First-principles data

HSE06 ΔSCF on r²SCAN geometries run on a-InGaZnO (In:Ga:Zn = 3:1:2), metal with a share of the trapped electrons at an O vacancy holding one H (charge -1; with two electrons trapped on metals) (remark: not checked against measurements; a learned potential made the glass; without the cell's charged background, about 0.2 eV higher per unit of positive charge; most sites may ionize in a larger cell; some sites aren't minima in HSE06; most sites are probably less stable than at charge +1) finished: Ga 2p BE shift vs. the defect-free film's Ga mean (average of 6 Ga sites) = -0.62 eV, minimum Ga 2p core-level binding-energy shift over 6 Ga sites (relative to the Ga mean in the defect-free film) = -0.93 eV, Ga 2p binding energy minus its mean over Ga atoms in the defect-free film, highest of 6 sites where the atom in question is Ga = -0.38 eV
HSE06 ΔSCF on r²SCAN geometries run on a-InGaZnO (In:Ga:Zn = 1:3:6), Ga atom (neighbours O at 1.80, 1.80 and 1.80 Å; H at 1.68 Å; nearest metal Ga at 3.03 Å; 1.68 Å from the defect) at an O vacancy holding one H (charge +1; as H on metal; the missing O was bonded to 2 Ga and 1 Zn; nearest metals Ga at 1.8 Å, Ga at 1.8 Å, Zn at 2.6 Å, Zn at 3.2 Å and Ga at 3.4 Å) (remark: not checked against measurements; a learned potential made the glass; without the cell's charged background, about 0.2 eV higher per unit of positive charge) finished: Ga 2p binding energy relative to the average for gallium in the defect-free film = 0.16 eV
r²SCAN ΔSCF on HSE06 geometries run on SiO₂-on-GaN heterostructure with (11̄00) substrate orientation, Ga atom (bonded to 2 N at 1.89 to 1.94 Å and 1 Ga at 2.46 Å; 2.8 Å from the defect's centre; 1.9 Å into the GaN from the interface) at an N vacancy with added 2 H (charge +3; 0.3 Å into the amorphous SiO2 from the interface) in a stack (remark: atoms' shifts narrowly missed their lab check; one small model of the interface; atoms move off their sites; the passivant doesn't stay bonded at the defect; a lower structure may be missing; a final state kept from drawing electrons into an empty level) finished: Ga 2p binding energy shift with respect to the same atom without the defect = 0.81 eV
r²SCAN ΔSCF run on HfZrO4 (space group Pc), Ga on Hf's site next to Sr on Hf's site, polar orthorhombic phase, Hf and Zr in alternate (001) planes, charge -3, atom: Ga with 5 O at 1.89 to 2.28 Å, part of the defect (remark: such values missed their lab check, which had only other elements) finished: Ga 2p core-level binding energy shift relative to substitutional Ga on the Hf site in charge state -1 = -0.25 eV, initial-state contribution to the Ga 2p core-level shift relative to substitutional Ga on the Hf site in charge state -1 = -0.23 eV, core-hole screening contribution to the Ga 2p binding-energy shift with respect to substitutional Ga_Hf with charge -1 = -0.02 eV
r²SCAN ΔSCF on HSE06 geometries run on Al2O3 on GaN(0001), Ga atom (bonded to 3 N at 1.99 to 2.05 Å; 1.8 Å from the defect's centre; 0.6 Å into the GaN from the interface at the Ga face (0001) of GaN) at an O vacancy (charge 0; 1.1 Å into the amorphous Al2O3 from the interface at the Ga face (0001) of GaN) in a stack (remark: atoms' shifts narrowly missed their lab check; one small model of the interface; the glass has partly ordered) finished: Ga 2p binding energy shift with respect to the same atom without the defect = -0.61 eV
HSE06 ΔSCF on r²SCAN geometries run on indium gallium oxide (amorphous, 1 In per 5 Ga), Ga atom (neighbours O at 1.83, 1.84 and 1.87 Å; H at 1.62 Å; nearest metal Ga at 3.08 Å; 1.62 Å from the defect) at interstitial H (charge -1; as H on metal; nearest metals Ga at 1.6 Å, In at 2.0 Å, In at 3.3 Å, Ga at 3.4 Å and Ga at 3.5 Å) (remark: not checked against measurements; a learned potential made the glass; usually not the lowest form at this charge; without the cell's charged background, about 0.2 eV higher per unit of positive charge) finished: Ga 2p binding energy relative to the average for gallium in the defect-free film = -0.21 eV
r²SCAN ΔSCF run on a-InGaZnO (In:Ga:Zn = 1:3:2), Ga atom (neighbours O at 1.83, 1.85, 1.86 and 1.87 Å; nearest metal Ga at 2.81 Å; 2.18 Å from the defect) at an O vacancy (charge +2; the missing O was bonded to 2 Ga and 1 Zn; nearest metals Ga at 2.0 Å, Zn at 2.2 Å, Ga at 2.2 Å, Ga at 2.9 Å and Ga at 2.9 Å) (remark: not checked against measurements; a learned potential made the glass; without the cell's charged background, about 0.2 eV higher per unit of positive charge) finished: Ga 2p binding energy relative to the average for gallium in the defect-free film = 0.38 eV
HSE06 ΔSCF on r²SCAN geometries run on gallium zinc oxide (amorphous, 1 Ga per 1 Zn), Ga atom (with a share of the trapped electrons; neighbours O at 1.83, 1.90 and 1.91 Å; nearest metal Ga at 2.43 Å; 1.72 Å from the defect) at an O vacancy (charge 0; the missing O was bonded to 2 Ga and 1 Zn; nearest metals Ga at 1.2 Å, Ga at 1.7 Å, Zn at 2.7 Å, Ga at 3.1 Å and Zn at 3.3 Å) (remark: not checked against measurements; a learned potential made the glass) finished: Ga 2p binding energy relative to the average for gallium in the defect-free film = -0.36 eV
HSE06 ΔSCF on r²SCAN geometries run on gallium zinc oxide (amorphous, 1 Ga per 2 Zn), Ga atom (with a share of the trapped electrons; neighbours O at 1.89, 1.91 and 1.99 Å; nearest metal Zn at 2.37 Å; 4.7 Å from the defect) at interstitial H (charge -1; as a hydroxyl; nearest metals Zn at 2.4 Å, Zn at 2.5 Å, Zn at 2.6 Å, Zn at 2.6 Å and Ga at 3.2 Å) (remark: not checked against measurements; a learned potential made the glass; metals trap two of the electrons, and in HSE06 such forms are almost never as stable as charge +1; includes a lasting rearrangement of the glass; without the cell's charged background, about 0.2 eV higher per unit of positive charge) finished: Ga 2p binding energy relative to the average for gallium in the defect-free film = -0.92 eV
r²SCAN ΔSCF run on gallium zinc oxide (amorphous, 2 Ga per 1 Zn), Ga atom (neighbours O at 1.84, 1.90 and 1.94 Å; H at 1.56 Å; nearest metal Ga at 2.98 Å; 1.56 Å from the defect) at an O vacancy holding one H (charge +1; as H on metal; the missing O was bonded to 3 Ga; nearest metals Ga at 1.6 Å, Ga at 2.7 Å, Ga at 3.2 Å, Ga at 3.4 Å and Zn at 3.4 Å) (remark: not checked against measurements; a learned potential made the glass; without the cell's charged background, about 0.2 eV higher per unit of positive charge) finished: Ga 2p binding energy relative to the average for gallium in the defect-free film = -0.06 eV
HSE06 ΔSCF on r²SCAN geometries run on gallium zinc oxide (amorphous, 5 Ga per 1 Zn), Ga atom (neighbours O at 1.81, 1.83 and 1.83 Å; H at 1.62 Å; nearest metal Ga at 2.93 Å; 1.62 Å from the defect) at an O vacancy holding one H (charge +1; as H on metal; the missing O was bonded to 3 Ga; nearest metals Ga at 1.6 Å, Ga at 1.9 Å, Ga at 2.3 Å, Ga at 3.2 Å and Ga at 3.6 Å) (remark: not checked against measurements; a learned potential made the glass; includes a lasting rearrangement of the glass; without the cell's charged background, about 0.2 eV higher per unit of positive charge) finished: Ga 2p binding energy relative to the average for gallium in the defect-free film = 0.08 eV
LAK ΔSCF on r²SCAN geometries run on a-InGaZnO (In:Ga:Zn = 2:3:1), Ga atom (neighbours O at 1.76, 1.76 and 1.79 Å; nearest metal Zn at 2.90 Å; 2.37 Å from the defect) at an O vacancy (charge +2; the missing O was bonded to 2 In and 2 Ga; nearest metals Ga at 2.4 Å, In at 2.5 Å, Ga at 2.6 Å, In at 2.9 Å and In at 3.6 Å) (remark: not checked against measurements; a learned potential made the glass; without the cell's charged background, about 0.2 eV higher per unit of positive charge) finished: Ga 2p binding energy relative to the average for gallium in the defect-free film = 0.66 eV